First-principles data

| Compound | Symmetry | System | Functional | Strain energy [meV per atom] | σ_uniaxial (tensile > 0) [GPa] |
|---|---|---|---|---|---|
| ordered In0.8Ga0.2P0.4Sb0.6 | R3m | +0.8% uniaxial strain along [0001] | PBE+D3(BJ) | 0.455 | 0.665 |